Calculated properties

r²SCAN+rVV10 run on AuF10Nb (space group P-1, no. 2) finished: mean Au Bader volume = 11.3 Å^3, mean Nb Bader volume = 9.0 Å^3, mean F Bader volume = 14.5 Å^3
r2SCAN run on SrCaPdO3 (space group C2/m) finished: mean Sr Bader volume = 16.0 Å^3, mean Ca Bader volume = 11.9 Å^3, mean Pd Bader volume = 15.9 Å^3, mean O Bader volume = 13.6 Å^3
r²SCAN+rVV10 run on C16H12CdN6S4 (space group P21/c, no. 14) finished: mean Cd Bader volume = 15.1 Å^3, mean C Bader volume = 10.7 Å^3, mean N Bader volume = 18.1 Å^3, mean H Bader volume = 5.3 Å^3, mean S Bader volume = 29.7 Å^3
r²SCAN+rVV10 run on Na2Ce2US6 (space group C2/m) finished: mean Na Bader volume = 9.5 Å^3, mean Ce Bader volume = 20.4 Å^3, mean U Bader volume = 19.8 Å^3, mean S Bader volume = 34.3 Å^3